The reaction HfCl4 → HfCl3* + Cl* at a full inhibitor layer of 1,3-diisopropylimidazol-2-ylidene (bound by IiPr → IiPr*; 1.3 per nm²), less one molecule per cell, on clean (111) surface of copper (1.48 nm² cell) was studied in r2SCAN+rVV10 (remark: not checked against measurements), where its ΔETS (vs. separated reactants) equals -1.39 eV, its activation barrier from the adsorbed state equals 0.19 eV, its inhibitor-induced shift in transition-state energy (inhibited minus uninhibited surface, each at its best site) equals -0.27 eV and its adsorbed-product state energy with respect to the isolated reactants equals -1.49 eV.
Within transition-state theory on optB88-vdW//r2SCAN+rVV10, the reaction acetone → acetone* (bound by its C and its O, with one of the surface's OH pulled off it and onto the C in the product's settled form) on a-Al2O3 with a surface OH coverage of 7.2 per nm² (1.11 nm² cell, gas at 10 Pa) (remark: r2SCAN+rVV10 missed its lab check on sticking probabilities; a lower path may exist; includes a surface proton's move; one patch of a glass that a learned potential made; the slab has a lower form) is found to have an Arrhenius activation energy Ea with the adsorbed state as initial state, T = 250 °C of 1.12 eV, a common logarithm of the forward reaction rate coefficient (per second, from the adsorbed state) at 250 °C of 1.2 and a log10 of the site-normalised forward rate (s⁻¹) at 250 °C, reverse step neglected of -2.4.
The reaction Ru(chd)(CO)2* + H2 → RuH(CO)2(chd·H)* (and then RuC8H10O2 leaves to the gas) on Ru(chd)(CO)3-dosed a-Ta2O5, 4.7 OH/nm², i.e. Ru(chd)(CO)3 → Ru(chd)(CO)2* + CO (1.27 nm² cell, gas at 10 Pa) was studied in transition-state theory on HSE06-D3(BJ)//r2SCAN+rVV10 (remark: not checked against measurements; a higher saddle may lie on the way; a lower path may exist; one patch of a glass that a learned potential made; the precursor's own reaction is doubtful; the saddle may be that of another motion; the slab has a lower form), where its common logarithm of the forward reaction rate coefficient (per second, from the adsorbed state) at 250 °C equals 3.5.
Within ωB97M-V//r2SCAN+rVV10, the reaction C2F3O2* + H2 → CF3COOH + H* at a full inhibitor layer of CF3COOH (bound by CF3COOH + OH* → C2O2F3* + H2O; 3.4 per nm²) on a-SiO2 with a surface OH coverage of 4.1 per nm² (1.45 nm² cell) (remark: r2SCAN+rVV10 missed its lab check on layers' densities and losses; one patch of a glass that a learned potential made; the slab has a lower form) is found to have an activation barrier from the adsorbed state of 2.10 eV, a ΔETS (vs. separated reactants) of 1.98 eV, an adsorbed-product state energy with respect to the isolated reactants of 0.55 eV, a reaction energy between isolated reactants and isolated products of 1.04 eV and a desorption energy of the gaseous by-product of 0.49 eV.
Within optB88-vdW//r2SCAN+rVV10, the reaction Mo(NtBu)2(NMe2)2 → Mo(NtBu)2(NMe2)* + NMe2* (Mo(NtBu)2(NMe2)2 = bis(tert-butylimido)bis(dimethylamido)molybdenum) on disordered RuO2 layer on Ru(0001), with 3.8 OH per nm² (a model of ruthenium's native oxide) (1.57 nm² cell) (remark: not checked against measurements; a structure isn't fully relaxed; its electronic state is in doubt; one patch of a glass that a learned potential made) is found to have an adsorbed-product state energy with respect to the isolated reactants (with annealing of the surface) of -2.59 eV.
Within transition-state theory on optB88-vdW//r2SCAN+rVV10, the reaction Si-H* + MoCl5 → Si-MoCl4* + HCl on hydrogen-terminated 4H-SiC(0001) surface with one H bonded to each topmost Si (0.98 nm² cell, gas at 10 Pa) (remark: r2SCAN+rVV10 missed its lab check on sticking probabilities; from a constrained structure, not a true saddle; on the hexagonally stacked one of this polytype's two terraces; with estimated vibrations) is found to have a log10 of the net rate per site in s⁻¹ at 150 °C, ignoring competing reactions of -19.9, a log10 of the net rate per site in s⁻¹ at 250 °C, ignoring competing reactions of -16.3, a log10 of the net rate per site in s⁻¹ at 350 °C, ignoring competing reactions of -13.8 and a log10 of the net rate per site in s⁻¹ at 450 °C, ignoring competing reactions of -11.9.
The reaction [C4H9S]* + WCl5 → Cl* + [C4H9S]WCl4 at a full inhibitor layer of butanethiol (bound by BuSH → C4H9S* + ½ H2; 6.1 per nm²) on clean (110) surface of tungsten (1.48 nm² cell, gas at 10 Pa) was studied in transition-state theory on optB88-vdW//r2SCAN+rVV10 (remark: not checked against measurements; a higher saddle may lie on the way; an inhibitor lifts off the surface, over an unknown barrier; from a constrained structure, not a true saddle; includes a rearrangement of the surface; the adsorbed precursor is ionized, so this holds only at about one per cell; the separated products may be too high; the top may be a constrained point on the way into the layer; with estimated vibrations), where its log10 of the net rate per site in s⁻¹ at 250 °C, ignoring competing reactions equals -16.2, its log10 of the net rate per site in s⁻¹ at 400 °C, ignoring competing reactions equals -12.7 and its log10 of the net rate per site in s⁻¹ at 550 °C, ignoring competing reactions equals -10.5.
The reaction C2H5O* → C2H4O + H* at a full inhibitor layer of ethanol (bound by EtOH → C2H5O* + ½ H2; 5.9 per nm²) on clean (110) surface of molybdenum (1.54 nm² cell) was studied in transition-state theory on rev-vdW-DF2//r2SCAN+rVV10 (remark: r2SCAN+rVV10 missed its lab check on layers' densities and losses; the initial surface has a lower form; with estimated vibrations), where its lg(k_forward/s⁻¹) at 250 °C equals 9.1.